Calculated properties

NbPb2S5Se (space group P3m1, #156) / r2SCAN+rVV10 / density 5.937 g/cm³ / average nearest-neighbor distance 2.624 angstrom / cell parameter a 3.685 angstrom / c-axis lattice parameter 17.76 angstrom / average distance from the Pb site to its 6 nearest neighbors 2.653 angstrom
HMnOI (space group Cmc2_1, #36) / r2SCAN / density 4.868 g/cm³ / average nearest-neighbor distance 1.775 angstrom / cell parameter a 3.767 angstrom / lattice parameter b 6.524 angstrom / c-axis lattice parameter 11.04 angstrom / average distance from the I site to its 6 nearest neighbors 2.928 angstrom
KInF3 (space group R3, #146) / HSE06 / density 3.513 g/cm³ / average nearest-neighbor distance 2.248 angstrom / cell parameter a 6.385 angstrom / avg. 1NN shell distance (F site) 2.093 angstrom
Zr2GePTe2 (space group P-4m2, #115) / r2SCAN+D3(BJ) / density 6.542 g/cm³ / average nearest-neighbor distance 2.786 angstrom / cell parameter a 3.712 angstrom / c-axis lattice parameter 9.972 angstrom / average distance from the P site to its 8 nearest neighbors 2.694 angstrom
NaAlW2O8 (space group P-3m1, #164) / HSE06 / density 5.286 g/cm³ / average nearest-neighbor distance 1.843 angstrom / cell parameter a 5.571 angstrom / c-axis lattice parameter 6.378 angstrom / average distance from the Na site to its 20 nearest neighbors 3.121 angstrom
CsK3S2 (space group Fmmm) / HSE06 / density 2.342 g/cm³ / average nearest-neighbor distance 3.262 angstrom / cell parameter a 10.77 angstrom / lattice parameter b 10.83 angstrom / c-axis lattice parameter 15.29 angstrom
Hf3Ru2Ni (space group I4/mmm, #139), I4/mmm order with 56% unlike pairs / r2SCAN / density 13.30 g/cm³ / average nearest-neighbor distance 2.755 angstrom / cell parameter a 4.529 angstrom / c-axis lattice parameter 19.39 angstrom
CaSnNb2O8 (space group I-4m2, #119) / HSE06 / density 4.819 g/cm³ / average nearest-neighbor distance 1.892 angstrom / cell parameter a 7.058 angstrom / c-axis lattice parameter 6.537 angstrom / average distance from the Sn site to its 8 nearest neighbors 2.259 angstrom
SnZn4S3Se2 (space group Imm2, #44) / HSE06 / density 4.479 g/cm³ / average nearest-neighbor distance 2.430 angstrom / cell parameter a 3.954 angstrom / lattice parameter b 3.999 angstrom / c-axis lattice parameter 29.74 angstrom / average distance from the Sn site to its 4 nearest neighbors 2.834 angstrom
Be3ZnS3Te (space group Pm, #6) / r2SCAN / density 3.703 g/cm³ / average nearest-neighbor distance 2.214 angstrom / cell parameter a 6.051 angstrom / lattice parameter b 3.653 angstrom / c-axis lattice parameter 6.417 angstrom / interaxial angle β in the conventional cell 90.70 degrees
Cs2LiYI6 (space group Fm-3m), -1% uniaxial strain along [110] / HSE06 / density 4.307 g/cm³ / average nearest-neighbor distance 3.236 angstrom / shortest Y nearest-neighbour distance 3.007 angstrom / maximum distance from Y to its first-shell neighbors 3.012 angstrom / strain averaged over the two transverse directions 0.276 %
SrNiPdAlSi (space group Pma2) / r2SCAN / density 5.662 g/cm³ / average nearest-neighbor distance 2.575 angstrom / cell parameter a 5.907 angstrom / lattice parameter b 10.22 angstrom / c-axis lattice parameter 5.979 angstrom / average distance from the Al site to its 7 nearest neighbors 2.691 angstrom
SiO2 (space group I4_1/amd, #141) / HSE06 / density 3.912 g/cm³ / average nearest-neighbor distance 1.753 angstrom / cell parameter a 3.484 angstrom / c-axis lattice parameter 8.403 angstrom / shortest distance between silicon and a neighbouring atom 1.753 angstrom [lab value: SiO2 (amorphous, fused quartz): density = 2200 kg/m³ (298 K)]
CaFeCl5 (space group C2/c, #15) / r2SCAN (remark: not the ground state) / density 2.507 g/cm³ / average nearest-neighbor distance 2.415 angstrom / cell parameter a 10.93 angstrom / lattice parameter b 7.751 angstrom / c-axis lattice parameter 9.389 angstrom / interaxial angle β in the conventional cell 114.6 degrees
Ti5Ga2 (space group C2/m) / r2SCAN / density 5.537 g/cm³ / average nearest-neighbor distance 2.737 angstrom / cell parameter a 9.479 angstrom / lattice parameter b 3.714 angstrom / c-axis lattice parameter 6.482 angstrom / interaxial angle β in the conventional cell 95.45 degrees
La2BiAsO4Te2 (space group Amm2, #38) / PBEsol / density 7.415 g/cm³ / average nearest-neighbor distance 2.393 angstrom / cell parameter a 5.596 angstrom / lattice parameter b 5.597 angstrom / c-axis lattice parameter 12.60 angstrom / average distance from the As site to its 4 nearest neighbors 2.013 angstrom
Nb4C3P (space group R-3m, #166) / r2SCAN / density 7.284 g/cm³ / average nearest-neighbor distance 2.266 angstrom / cell parameter a 3.214 angstrom / c-axis lattice parameter 33.54 angstrom / avg. 1NN shell distance (Nb site) 2.236 angstrom
ordered Nb3Al0.5In0.5 (space group Pm-3, #200) / r2SCAN / density 8.060 g/cm³ / average nearest-neighbor distance 2.626 angstrom / cell parameter a 5.242 angstrom / average distance from the In site to its 12 nearest neighbors 2.952 angstrom
Pb2GeO4 (space group Pnma, #62) / r2SCAN / density 7.994 g/cm³ / average nearest-neighbor distance 1.913 angstrom / cell parameter a 7.529 angstrom / lattice parameter b 5.701 angstrom / c-axis lattice parameter 10.67 angstrom / average distance from the Ge site to its 4 nearest neighbors 1.763 angstrom
ordered CdSe0.5Te0.5 (space group Amm2, #38) / r2SCAN+rVV10 (remark: doubtful: two programs disagree under rev-vdW-DF2) / density 6.476 g/cm³ / c-axis lattice parameter 13.61 angstrom
BaGeF (space group R-3m, #166) / r2SCAN / density 5.298 g/cm³ / average nearest-neighbor distance 2.656 angstrom / cell parameter a 4.278 angstrom / c-axis lattice parameter 27.16 angstrom / avg. 1NN shell distance (Ge site) 2.647 angstrom
Mo2ZnO4 (space group Fd-3m, #227), +1.5% uniaxial strain along [110] / r2SCAN / density 6.851 g/cm³ / average nearest-neighbor distance 1.949 angstrom / shortest O nearest-neighbour distance 1.882 angstrom / maximum distance from O to its first-shell neighbors 2.117 angstrom / strain averaged over the two transverse directions -0.664 %
Nb2V2Pt (space group Cm, #8) / r2SCAN / density 10.35 g/cm³ / average nearest-neighbor distance 2.640 angstrom
CuGaSiSe4 (space group Aem2, #39) / r2SCAN / density 4.847 g/cm³ / average nearest-neighbor distance 2.314 angstrom / cell parameter a 7.944 angstrom / lattice parameter b 7.939 angstrom / c-axis lattice parameter 10.37 angstrom [lab value: CuGaSiSe4 (tetragonal): density = 4.71 g/cm³ (calculated from X-ray cell)]